Calculated properties

Compound, Space group, Case, Functional, Remark, Result
TaWS3Te, No. 156, "neutral Te-site vacancy (V_Te), supercell of 24 atoms", r²SCAN+rVV10, -, mean outward shift of the defect site's first shell of neighbours -0.090 Å; largest shift of a host atom 0.113 Å
defect chalcopyrite cadmium gallium selenide, No. 82, "neutral Se-site vacancy (V_Se), supercell of 35 atoms", r2SCAN, -, mean outward shift of the defect site's first shell of neighbours -0.157 Å; largest shift of a host atom 0.644 Å
Hf4C3N, No. 221, "neutral Hf-site vacancy (V_Hf) (next to 4 C and 2 N), supercell of 32 atoms", r2SCAN, -, mean outward shift of the defect site's first shell of neighbours 0.108 Å; largest shift of a host atom 0.129 Å
BaPbZr2O6, Amm2, "neutral O vacancy (site 3 of 4), 30-atom cell", PBEsol, -, mean outward shift of the defect site's first shell of neighbours 0.125 Å; largest shift of a host atom 0.452 Å
InGaS2, P63mc, "neutral Ga-on-In antisite, under +1.5% of biaxial strain in the (0001) plane, 32-atom cell", PBE+D3(BJ), -, mean outward shift of the defect site's first shell of neighbours -0.135 Å; largest shift of a host atom 0.148 Å
α-RbC2N3, -, "neutral Rb-site vacancy (V_Rb), supercell of 24 atoms", PBEsol, -, mean outward shift of the defect site's first shell of neighbours 0.224 Å; largest shift of a host atom 0.479 Å
GaAl3O6, R3, "neutral Al vacancy (site 3 of 3), 40-atom cell", LDA, -, mean outward shift of the defect site's first shell of neighbours 0.159 Å; largest shift of a host atom 0.288 Å
Ti2ReB2, P4/mbm, "neutral Re vacancy, 30-atom cell", PBEsol, -, mean outward shift of the defect site's first shell of neighbours -0.004 Å; largest shift of a host atom 0.102 Å
zinc blende aluminum nitride, -, "neutral N-site vacancy (V_N), supercell of 54 atoms", PBEsol, -, mean outward shift of the defect site's first shell of neighbours 0.022 Å; largest shift of a host atom 0.022 Å
SnGe3O8, No. 3, "neutral O-site vacancy (V_O) (site 3 of 4), supercell of 24 atoms", r2SCAN, -, mean outward shift of the defect site's first shell of neighbours -0.068 Å; largest shift of a host atom 0.266 Å
TaP4, No. 15, "neutral P-site vacancy (V_P) (next to 2 P and 2 Ta), supercell of 30 atoms", PBEsol, -, mean outward shift of the defect site's first shell of neighbours -0.080 Å; largest shift of a host atom 0.263 Å
TaSiC2, No. 156, "neutral C-site vacancy (V_C) (next to 4 Ta), supercell of 32 atoms", PBE, -, mean outward shift of the defect site's first shell of neighbours -0.218 Å; largest shift of a host atom 0.260 Å
LiMnNbO4, No. 95, "neutral Mn-site vacancy (V_Mn), supercell of 28 atoms", PBE, -, mean outward shift of the defect site's first shell of neighbours 0.149 Å; largest shift of a host atom 0.566 Å
CuAu-ordered GaAlN2, -, "neutral Ga-site vacancy (V_Ga), supercell of 32 atoms", PBEsol, -, mean outward shift of the defect site's first shell of neighbours 0.170 Å; largest shift of a host atom 0.170 Å
LaYNb2O8, No. 5, "neutral O-site vacancy (V_O) (site 1 of 4), supercell of 24 atoms", PBEsol, -, mean outward shift of the defect site's first shell of neighbours 0.028 Å; largest shift of a host atom 0.184 Å
PdPTe, No. 8, "neutral Te-site vacancy (V_Te), supercell of 24 atoms", LDA, -, mean outward shift of the defect site's first shell of neighbours -0.008 Å; largest shift of a host atom 0.226 Å
WMoN2, P3m1, "neutral Mo vacancy, 36-atom cell", r2SCAN, -, mean outward shift of the defect site's first shell of neighbours 0.062 Å; largest shift of a host atom 0.297 Å
Mg2GeHfO6, No. 146, "neutral Mg-site vacancy (V_Mg) (site 2 of 2), supercell of 40 atoms", r2SCAN, -, mean outward shift of the defect site's first shell of neighbours 0.111 Å; largest shift of a host atom 0.288 Å
nickel cobalt sulfide, No. 141, "neutral Ni antisite on the S site (Ni_S), supercell of 28 atoms", PBEsol, -, mean outward shift of the defect site's first shell of neighbours 0.120 Å; largest shift of a host atom 0.223 Å
Sc5InN6, C2/m, "neutral N vacancy (next to 1 In and 5 Sc), 36-atom cell", PBEsol, -, mean outward shift of the defect site's first shell of neighbours 0.052 Å; largest shift of a host atom 0.219 Å
Co3Ni2Si10, No. 12, "neutral Si-site vacancy (V_Si) (site 2 of 5), supercell of 45 atoms", r2SCAN, -, mean outward shift of the defect site's first shell of neighbours -0.016 Å; largest shift of a host atom 0.112 Å
SiMoN2, No. 156, "neutral Mo-site vacancy (V_Mo), supercell of 36 atoms", PBE, -, mean outward shift of the defect site's first shell of neighbours 0.086 Å; largest shift of a host atom 0.133 Å
GeSiO4, No. 4, "neutral Si-site vacancy (V_Si), supercell of 24 atoms", PBEsol, -, mean outward shift of the defect site's first shell of neighbours -0.255 Å; largest shift of a host atom 0.638 Å
GaAlB2N4, No. 156, "neutral N-site vacancy (V_N) (next to 4 B), supercell of 32 atoms", LDA, -, mean outward shift of the defect site's first shell of neighbours 0.173 Å; largest shift of a host atom 0.271 Å
A15 Ta3Sn, -, "neutral Ta antisite on the Sn site (Ta_Sn), supercell of 32 atoms", LDA, -, mean outward shift of the defect site's first shell of neighbours -0.032 Å; largest shift of a host atom 0.032 Å
Y2LuScO6, R3, "neutral Sc-on-Y antisite (site 1 of 2), 30-atom cell", r2SCAN, -, mean outward shift of the defect site's first shell of neighbours -0.118 Å; largest shift of a host atom 0.149 Å
V2CoNiSi2, No. 115, "neutral Co-site vacancy (v_Co), supercell of 24 atoms", PBE, -, mean outward shift of the defect site's first shell of neighbours -0.137 Å; largest shift of a host atom 0.287 Å
PtNiGeSi, No. 6, "neutral Ge-site vacancy (V_Ge) (8-fold site), supercell of 32 atoms", PBE, -, mean outward shift of the defect site's first shell of neighbours -0.056 Å; largest shift of a host atom 0.215 Å
Ga3AlN3As, No. 156, "neutral Ga antisite on the As site (Ga_As), supercell of 32 atoms", PBE, -, mean outward shift of the defect site's first shell of neighbours -0.021 Å; largest shift of a host atom 0.137 Å
Si3C, No. 115, "neutral Si-site vacancy (V_Si) (next to 2 C), supercell of 32 atoms", r2SCAN, doubtful: the result may have an error that comes from the set-up or the analysis, mean outward shift of the defect site's first shell of neighbours 0.341 Å
GeTi3O8, C2/m, "neutral O vacancy (site 1 of 3), 48-atom cell", r2SCAN, -, mean outward shift of the defect site's first shell of neighbours 0.071 Å; largest shift of a host atom 0.311 Å
NbWS2Se2, No. 187, "neutral S-site vacancy (V_S), supercell of 24 atoms", PBE+D3(BJ), -, mean outward shift of the defect site's first shell of neighbours -0.023 Å; largest shift of a host atom 0.036 Å